r2SCAN+D3(BJ) predicts that trigonal Cl6Mo (P-31m) (pressurized to 1 GPa) (remark: doubtful) has a hole mass (harmonic mean over directions) of 1.630 m_e.